Simulation summary

Mo6 cluster on Ti(0001), lowest-energy isomer identified, without surface reaction
functional: RPBE
remark: the same calculation in r2SCAN+rVV10 missed its lab check; rests on an intact structure that is metastable against reacting with the surface; the slab's magnetism may be an artefact
E_b/n relative to isolated adatoms (positive = attractive): 0.69 eV
single-atom removal energy, referenced to an isolated adatom on the surface: 0.89 eV
energy per atom relative to the bulk metal: 0.77 eV
E_b/n relative to isolated gas-phase atoms (positive = bound): 4.88 eV
splitting energy into 4-atom + 2-atom adsorbed clusters: 0.88 eV
splitting energy into 3-atom + 3-atom adsorbed clusters: 1.12 eV

Al_2 cluster on the clean α-Al2O3(0001) surface, lowest-energy isomer identified, without surface reaction
functional: HSE06+D3(BJ)//r2SCAN+rVV10
remark: the same calculation in r2SCAN+rVV10 missed its lab check
E_b/n relative to isolated adatoms (positive = attractive): 0.08 eV
single-atom removal energy, referenced to an isolated adatom on the surface: 0.16 eV
E_b/n relative to isolated gas-phase atoms (positive = bound): 2.79 eV

Sn_3 on clean tetragonal W2N(001) (β-Mo2N structure), lowest-energy isomer identified, without surface reaction
functional: PBEsol
remark: the same calculation in r2SCAN+rVV10 missed its lab check; the surface is metastable, as it has a lower form
E_b/n relative to isolated adatoms (positive = attractive): -0.33 eV
single-atom removal energy, referenced to an isolated adatom on the surface: 0.05 eV

a 5-atom Ir cluster on monolayer h-BN, lowest form found, unreacted with the surface
functional: PBEsol
remark: the same calculation in r2SCAN+rVV10 missed its lab check; a cluster changed between flat and heaped in this method; the flat form isn't level
E_b/n relative to isolated adatoms (positive = attractive): 3.11 eV
single-atom removal energy, referenced to an isolated adatom on the surface: 3.71 eV
energy per atom relative to the bulk metal: 3.63 eV
E_b/n relative to isolated gas-phase atoms (positive = bound): 4.74 eV
splitting energy into 3-atom + 2-atom adsorbed clusters: 4.98 eV

3-atom Ru nanocluster on the (100) face of Si0.5Ge0.5 (2×1 reconstruction, each dimer atom bearing one hydrogen atom), most stable isomer identified, with any surface reaction
functional: PBEsol
remark: the same calculation in r2SCAN+rVV10 missed its lab check; an atom lies within the surface; may include a change of the surface itself; it reacts with the surface, and a lower structure may well be missing
E_b/n relative to isolated adatoms (positive = attractive): 1.05 eV

Co_3 on ML 1T-SnS2, most stable isomer identified, with any surface reaction
functional: r2SCAN+rVV10
remark: this method missed its lab check; an atom lies within the surface; it reacts with the surface, and a lower structure may well be missing; its magnetic state differs between methods
E_b/n relative to isolated adatoms (positive = attractive): 0.35 eV
E_b/n relative to isolated gas-phase atoms (positive = bound): 4.32 eV

Mo_4 on single-layer MoS2, lowest-energy isomer identified, without surface reaction
functional: rev-vdW-DF2
remark: the same calculation in r2SCAN+rVV10 missed its lab check; rests on an intact structure that is metastable against reacting with the surface
E_b/n relative to isolated adatoms (positive = attractive): 2.22 eV
single-atom removal energy, referenced to an isolated adatom on the surface: 3.55 eV
energy per atom relative to the bulk metal: 2.84 eV
E_b/n relative to isolated gas-phase atoms (positive = bound): 3.92 eV
splitting energy into 2-atom + 2-atom adsorbed clusters: 3.69 eV

5-atom Pt cluster on CH3-terminated Si(111), with one CH3 per top-layer Si atom, lowest-energy isomer identified, without surface reaction
functional: r2SCAN+rVV10
remark: this method missed its lab check; a larger cell may hold a lower, longer shape; includes a reaction with the surface; rests on an intact structure that is metastable against reacting with the surface
E_b/n relative to isolated adatoms (positive = attractive): -0.71 eV
single-atom removal energy, referenced to an isolated adatom on the surface: -0.11 eV

Ti_4 cluster on the clean TiN(100) surface, lowest-energy isomer identified, without surface reaction
functional: r2SCAN+rVV10
remark: this method missed its lab check
E_b/n relative to isolated adatoms (positive = attractive): 1.24 eV
single-atom removal energy, referenced to an isolated adatom on the surface: 2.32 eV
energy per atom relative to the bulk metal: 0.93 eV
E_b/n relative to isolated gas-phase atoms (positive = bound): 3.95 eV
splitting energy into 2-atom + 2-atom adsorbed clusters: 2.31 eV

cluster of 6 ruthenium atoms on the (101) face of α-cristobalite SiO2 bearing 4.9 silicon-bound CH3 groups per square nanometer, lowest-energy isomer identified, without surface reaction
functional: HSE06+D3(BJ)//r2SCAN+rVV10
remark: the same calculation in r2SCAN+rVV10 missed its lab check; rests on an intact structure that is metastable against reacting with the surface; the program warned about an electronic state
E_b/n relative to isolated adatoms (positive = attractive): 2.24 eV
splitting energy into 4-atom + 2-atom adsorbed clusters: 4.80 eV

cluster of 3 Pt atoms on Pt(111), lowest-energy isomer identified, without surface reaction
functional: RPBE
remark: the same calculation in r2SCAN+rVV10 missed its lab check
E_b/n relative to isolated adatoms (positive = attractive): 0.28 eV
single-atom removal energy, referenced to an isolated adatom on the surface: 0.60 eV
energy per atom relative to the bulk metal: 0.68 eV
E_b/n relative to isolated gas-phase atoms (positive = bound): 4.15 eV

Co6 cluster on Mo(110), lowest-energy isomer identified, without surface reaction
functional: RPBE
remark: the same calculation in r2SCAN+rVV10 missed its lab check; its magnetic state differs between methods
E_b/n relative to isolated adatoms (positive = attractive): 0.17 eV
single-atom removal energy, referenced to an isolated adatom on the surface: 0.33 eV
energy per atom relative to the bulk metal: 0.23 eV
E_b/n relative to isolated gas-phase atoms (positive = bound): 4.12 eV
splitting energy into 4-atom + 2-atom adsorbed clusters: 0.35 eV
splitting energy into 3-atom + 3-atom adsorbed clusters: 0.58 eV

adsorbed Rh 3-mer on O-modified Ru(0001) (2×2 adlayer, θ = 1/4, hcp threefold sites), lowest-energy isomer identified, without surface reaction
functional: PBEsol
remark: the same calculation in r2SCAN+rVV10 missed its lab check; rests on an intact structure that is metastable against reacting with the surface
E_b/n relative to isolated adatoms (positive = attractive): 0.53 eV
single-atom removal energy, referenced to an isolated adatom on the surface: 0.92 eV
energy per atom relative to the bulk metal: 1.27 eV
E_b/n relative to isolated gas-phase atoms (positive = bound): 5.40 eV

Mo_2 cluster on the clean α-MoO3(010) surface, lowest-energy isomer identified, without surface reaction
functional: rev-vdW-DF2
remark: the same calculation in r2SCAN+rVV10 missed its lab check
E_b/n relative to isolated adatoms (positive = attractive): 0.62 eV
single-atom removal energy, referenced to an isolated adatom on the surface: 1.24 eV
energy per atom relative to the bulk metal: 0.71 eV
E_b/n relative to isolated gas-phase atoms (positive = bound): 6.05 eV

Ru_4 on single-layer WSe2, lowest-energy isomer identified, without surface reaction
functional: PBEsol
remark: the same calculation in r2SCAN+rVV10 missed its lab check
E_b/n relative to isolated adatoms (positive = attractive): 1.44 eV
single-atom removal energy, referenced to an isolated adatom on the surface: 2.70 eV
energy per atom relative to the bulk metal: 3.26 eV
E_b/n relative to isolated gas-phase atoms (positive = bound): 4.51 eV

6-atom W cluster on bare β-Si3N4(0001), lowest-energy isomer identified, without surface reaction
functional: rev-vdW-DF2
remark: the same calculation in r2SCAN+rVV10 missed its lab check; rests on an intact structure that is metastable against reacting with the surface; the surface is metastable, as it has a lower form
E_b/n relative to isolated adatoms (positive = attractive): -0.01 eV
energy per atom relative to the bulk metal: 1.69 eV
E_b/n relative to isolated gas-phase atoms (positive = bound): 7.04 eV
splitting energy into 4-atom + 2-atom adsorbed clusters: -1.02 eV
splitting energy into 3-atom + 3-atom adsorbed clusters: -1.52 eV